PET-MAD (a learned potential, relaxed ang: 6.5) run on S-doped Mo Σ5(210) GB (tight-site substitution) finished: GB segregation energy E_seg per defect = -1.91 eV, grain boundary formation energy = 0.57 J m⁻², excess volume ΔV/A = 0.852 Å
DFT (r2SCAN) run on a (10-14) grain boundary in Ru, second form, with O in hole 2 finished: GB segregation energy E_seg per defect = -2.35 eV, grain boundary formation energy = 0.55 J m⁻², excess volume ΔV/A = 0.398 Å, grain boundary specific resistivity = 0.58 fΩ m²
HSE06 (VASP, on a learned potential's structure, coarse mesh) run on second variant of the Σ3 twist (110) copper grain boundary with a tight-site vacancy and an impurity S atom occupying interstice 3 finished: GB segregation energy E_seg per defect = -0.91 eV
DFT (r2SCAN) run on Σ17(410) grain boundary in Mo with substitutional O at the loose site finished: GB segregation energy E_seg per defect = -0.43 eV, grain boundary formation energy = 2.00 J m⁻², excess volume ΔV/A = 0.709 Å, grain boundary specific resistivity = 1.053 fΩ m²